Simulation summary

SevenNet-l3i5 (machine-learned potential) run on ZrOsGa in P-62m finished: Voigt–Reuss–Hill shear modulus = 31.82 GPa, E_VRH = 90.21 GPa, stiffness matrix element C11 = 230.5 GPa, stiffness matrix element C12 = 161.1 GPa, stiffness matrix element C13 = 167.4 GPa, stiffness matrix element C33 = 196.2 GPa
MACE-MPA-0 (machine-learned potential) run on V4CN3 in Pmm2 finished: Voigt–Reuss–Hill shear modulus = 128.2 GPa, E_VRH = 339.5 GPa, polycrystalline Poisson's ratio ν (Hill average) = 0.325, longitudinal acoustic velocity (polycrystalline average) = 9.083 km/s, isotropic aggregate V_S = 4.627 km/s, elastic-constant Debye temperature T_D = 743.7 K
MACE-MPA-0+D3(BJ) (machine-learned potential) run on monoclinic Sb2O2Se in No. 11 finished: Voigt–Reuss–Hill shear modulus = 9.14 GPa, E_VRH = 23.71 GPa, maximum zone-centre vibrational frequency of the computational cell = 530.0 cm^-1, polycrystalline Poisson's ratio ν (Hill average) = 0.297
SevenNet-l3i5 (machine-learned potential) run on orthorhombic TiNbRh4Al2 in No. 25 finished: Voigt–Reuss–Hill shear modulus = 47.90 GPa, E_VRH = 131.1 GPa, polycrystalline Poisson's ratio ν (Hill average) = 0.369, longitudinal acoustic velocity (polycrystalline average) = 5.244 km/s, isotropic aggregate V_S = 2.391 km/s, elastic-constant Debye temperature T_D = 325.2 K
PET-MAD-S 1.6+D3(BJ) (machine-learned potential) run on monoclinic RbBe2F5 in No. 5 finished: Voigt–Reuss–Hill shear modulus = 16.92 GPa, E_VRH = 41.09 GPa, polycrystalline Poisson's ratio ν (Hill average) = 0.214, longitudinal acoustic velocity (polycrystalline average) = 3.911 km/s, isotropic aggregate V_S = 2.359 km/s, elastic-constant Debye temperature T_D = 325.7 K
GFN1-xTB (tight binding) run on tetragonal ordered AlAs0.8Sb0.2 in No. 82 finished: Voigt–Reuss–Hill shear modulus = 25.99 GPa, E_VRH = 69.18 GPa, stiffness matrix element C11 = 96.77 GPa, stiffness matrix element C12 = 50.27 GPa, stiffness matrix element C13 = 57.43 GPa, stiffness matrix element C33 = 89.25 GPa
MACE-MPA-0 (machine-learned potential) run on TaIrTiAl in F-43m (remark: not the ground state) finished: Voigt–Reuss–Hill shear modulus = 56.41 GPa, E_VRH = 155.9 GPa, stiffness matrix element C11 = 267.8 GPa, stiffness matrix element C12 = 195.4 GPa, stiffness matrix element C44 = 75.99 GPa, polycrystalline Poisson's ratio ν (Hill average) = 0.382
PET-OMAD-S (machine-learned potential) run on A15 V3Pd finished: Voigt–Reuss–Hill shear modulus = 89.24 GPa, E_VRH = 234.2 GPa, stiffness matrix element C11 = 365.3 GPa, stiffness matrix element C12 = 128.8 GPa, stiffness matrix element C44 = 73.82 GPa, maximum zone-centre vibrational frequency of the computational cell = 277.7 cm^-1
GGA-PBEsol run on monoclinic ordered InSb0.25P0.75 in No. 8 finished: Voigt–Reuss–Hill shear modulus = 27.19 GPa, E_VRH = 70.51 GPa, maximum zone-centre vibrational frequency of the computational cell = 307.9 cm^-1, E_mix (ref. InSb and InP, both P63mc) = 42.10 meV/atom, polycrystalline Poisson's ratio ν (Hill average) = 0.297, empirical Vickers hardness estimate = 4.105 GPa
EAM (force field) run on orthorhombic TaTi2Mo9 in No. 71 finished: Voigt–Reuss–Hill shear modulus = 103.1 GPa, E_VRH = 267.6 GPa, maximum zone-centre vibrational frequency of the computational cell = 295.8 cm^-1, E_mix (ref. TiMo3 and TaMo3, both Immm) = 2.019 meV/atom, polycrystalline Poisson's ratio ν (Hill average) = 0.297, longitudinal acoustic velocity (polycrystalline average) = 6.027 km/s
PET-MAD-S 1.6 (machine-learned potential) run on monoclinic ordered Ga0.8Al0.2 in No. 12 finished: Voigt–Reuss–Hill shear modulus = 3.68 GPa, E_VRH = 10.80 GPa, polycrystalline Poisson's ratio ν (Hill average) = 0.469, longitudinal acoustic velocity (polycrystalline average) = 3.255 km/s, isotropic aggregate V_S = 0.786 km/s, elastic-constant Debye temperature T_D = 103.8 K
MACE-MPA-0 (machine-learned potential) run on trigonal CaLaZn3In in No. 156 finished: Voigt–Reuss–Hill shear modulus = 28.39 GPa, E_VRH = 69.70 GPa, stiffness matrix element C11 = 97.78 GPa, stiffness matrix element C12 = 30.74 GPa, stiffness matrix element C13 = 23.32 GPa, stiffness matrix element C33 = 52.91 GPa
PET-OMAD-S (machine-learned potential) run on cubic Al4As3Bi in No. 215 finished: Voigt–Reuss–Hill shear modulus = 29.95 GPa, E_VRH = 76.79 GPa, stiffness matrix element C11 = 85.46 GPa, stiffness matrix element C12 = 45.22 GPa, stiffness matrix element C44 = 39.11 GPa, polycrystalline Poisson's ratio ν (Hill average) = 0.282
HSE06+D3(BJ) run on monoclinic Li2TeSeO6F2 in No. 8 finished: Voigt–Reuss–Hill shear modulus = 11.61 GPa, E_VRH = 28.81 GPa, maximum zone-centre vibrational frequency of the computational cell = 1029 cm^-1, E_mix (ref. LiSeO3F and LiTeO3F, both C2/m) = 4.008 meV/atom, polycrystalline Poisson's ratio ν (Hill average) = 0.241
PET-OMat-S+D3(BJ) (machine-learned potential) run on AsSeBr in P63mc finished: Voigt–Reuss–Hill shear modulus = 13.18 GPa, E_VRH = 33.10 GPa, stiffness matrix element C11 = 66.76 GPa, stiffness matrix element C12 = 22.60 GPa, stiffness matrix element C13 = 8.23 GPa, stiffness matrix element C33 = 23.51 GPa
MACE-MPA-0+D3(BJ) (machine-learned potential) run on monoclinic SrH2PbO2Br2 in No. 8 finished: Voigt–Reuss–Hill shear modulus = 12.51 GPa, E_VRH = 33.13 GPa, polycrystalline Poisson's ratio ν (Hill average) = 0.324, longitudinal acoustic velocity (polycrystalline average) = 3.029 km/s, isotropic aggregate V_S = 1.544 km/s, elastic-constant Debye temperature T_D = 191.9 K
GGA-PBEsol run on Rb2CaMgF6 in Fm-3m finished: Voigt–Reuss–Hill shear modulus = 35.27 GPa, E_VRH = 89.05 GPa, stiffness matrix element C11 = 123.5 GPa, stiffness matrix element C12 = 31.93 GPa, stiffness matrix element C44 = 29.59 GPa
GGA-PBEsol run on SnHgS2 in R-3m finished: Voigt–Reuss–Hill shear modulus = 12.89 GPa, E_VRH = 32.94 GPa, stiffness matrix element C11 = 85.14 GPa, stiffness matrix element C12 = 27.36 GPa, stiffness matrix element C13 = 9.99 GPa, stiffness matrix element C33 = 19.45 GPa
PET-OMat-S (machine-learned potential) run on tetragonal ScRh2CuB in No. 123 finished: Voigt–Reuss–Hill shear modulus = 50.69 GPa, E_VRH = 138.3 GPa, stiffness matrix element C11 = 337.0 GPa, stiffness matrix element C12 = 124.0 GPa, stiffness matrix element C13 = 76.45 GPa, stiffness matrix element C33 = 305.4 GPa
rVV10 run on monoclinic Mo2TiTe6 in No. 12 finished: Voigt–Reuss–Hill shear modulus = 17.68 GPa, E_VRH = 46.04 GPa, polycrystalline Poisson's ratio ν (Hill average) = 0.302
SevenNet-0 (machine-learned potential) run on monoclinic Mn3PdPt2Ni6 in No. 12 finished: Voigt–Reuss–Hill shear modulus = 54.93 GPa, E_VRH = 144.7 GPa, maximum zone-centre vibrational frequency of the computational cell = 239.2 cm^-1, E_mix (ref. MnPtNi2 and MnPdNi2, both P4/mmm) = -5.358 meV/atom, polycrystalline Poisson's ratio ν (Hill average) = 0.318, longitudinal acoustic velocity (polycrystalline average) = 4.278 km/s
PET-OMat-S+D3(BJ) (machine-learned potential) run on rhombohedral In3Ga2Al2P7 in No. 160 finished: Voigt–Reuss–Hill shear modulus = 37.78 GPa, E_VRH = 96.96 GPa, stiffness matrix element C11 = 130.2 GPa, stiffness matrix element C12 = 48.29 GPa, stiffness matrix element C13 = 41.36 GPa, stiffness matrix element C33 = 148.9 GPa
SevenNet-l3i5 (machine-learned potential) run on MgZnGeO4 in Imma finished: Voigt–Reuss–Hill shear modulus = 75.57 GPa, E_VRH = 196.1 GPa, maximum zone-centre vibrational frequency of the computational cell = 701.0 cm^-1, E_mix (ref. Mg2GeO4 and Zn2GeO4, both Fd-3m) = -2.303 meV/atom, polycrystalline Poisson's ratio ν (Hill average) = 0.297, longitudinal acoustic velocity (polycrystalline average) = 7.196 km/s
PET-OMat-S (machine-learned potential) run on cubic ScPtNiSn in No. 216 finished: Voigt–Reuss–Hill shear modulus = 20.25 GPa, E_VRH = 57.81 GPa, stiffness matrix element C11 = 138.3 GPa, stiffness matrix element C12 = 130.5 GPa, stiffness matrix element C44 = 50.21 GPa, polycrystalline Poisson's ratio ν (Hill average) = 0.428
MACE-MPA-0 (machine-learned potential) run on monoclinic CaLa3Cd4Si4 in No. 12 finished: Voigt–Reuss–Hill shear modulus = 35.15 GPa, E_VRH = 87.01 GPa, maximum zone-centre vibrational frequency of the computational cell = 285.5 cm^-1, polycrystalline Poisson's ratio ν (Hill average) = 0.238, longitudinal acoustic velocity (polycrystalline average) = 4.236 km/s, isotropic aggregate V_S = 2.485 km/s
SevenNet-l3i5 (machine-learned potential) run on cubic TiPd7 in No. 225 finished: Voigt–Reuss–Hill shear modulus = 58.34 GPa, E_VRH = 158.8 GPa, stiffness matrix element C11 = 234.4 GPa, stiffness matrix element C12 = 168.9 GPa, stiffness matrix element C44 = 85.82 GPa, polycrystalline Poisson's ratio ν (Hill average) = 0.361
PET-MAD-S 1.6 (machine-learned potential) run on Sn3HgSeTe3 in Amm2 finished: Voigt–Reuss–Hill shear modulus = 13.46 GPa, E_VRH = 34.25 GPa, polycrystalline Poisson's ratio ν (Hill average) = 0.272, longitudinal acoustic velocity (polycrystalline average) = 2.551 km/s, isotropic aggregate V_S = 1.428 km/s, elastic-constant Debye temperature T_D = 149.0 K
MACE-MPA-0 (machine-learned potential) run on tetragonal TiNbSb in No. 107 finished: Voigt–Reuss–Hill shear modulus = 68.97 GPa, E_VRH = 179.1 GPa, stiffness matrix element C11 = 207.9 GPa, stiffness matrix element C12 = 133.0 GPa, stiffness matrix element C13 = 94.67 GPa, stiffness matrix element C33 = 272.4 GPa
EAM (force field) run on tetragonal Ag5Cu in No. 123 finished: Voigt–Reuss–Hill shear modulus = 32.85 GPa, E_VRH = 89.63 GPa, stiffness matrix element C11 = 167.2 GPa, stiffness matrix element C12 = 67.33 GPa, stiffness matrix element C13 = 98.63 GPa, stiffness matrix element C33 = 126.8 GPa
MACE-MPA-0 (machine-learned potential) run on monoclinic Si2SeS2 in No. 9 finished: Voigt–Reuss–Hill shear modulus = 6.92 GPa, E_VRH = 17.49 GPa, polycrystalline Poisson's ratio ν (Hill average) = 0.263, longitudinal acoustic velocity (polycrystalline average) = 3.179 km/s, isotropic aggregate V_S = 1.803 km/s, elastic-constant Debye temperature T_D = 189.8 K
PET-OMAD-S (machine-learned potential) run on tetragonal Mo3CuAl4 in No. 123 finished: Voigt–Reuss–Hill shear modulus = 43.27 GPa, E_VRH = 119.8 GPa, stiffness matrix element C11 = 207.3 GPa, stiffness matrix element C12 = 200.2 GPa, stiffness matrix element C13 = 121.3 GPa, stiffness matrix element C33 = 250.8 GPa
SevenNet-0 (machine-learned potential) run on Ta3TiV2Cu2 in Pmm2 finished: Voigt–Reuss–Hill shear modulus = 41.43 GPa, E_VRH = 115.2 GPa, maximum zone-centre vibrational frequency of the computational cell = 310.6 cm^-1, E_mix (ref. Ti2VCu and Ta2VCu, both P42/mmc) = -7.871 meV/atom, polycrystalline Poisson's ratio ν (Hill average) = 0.391, longitudinal acoustic velocity (polycrystalline average) = 4.593 km/s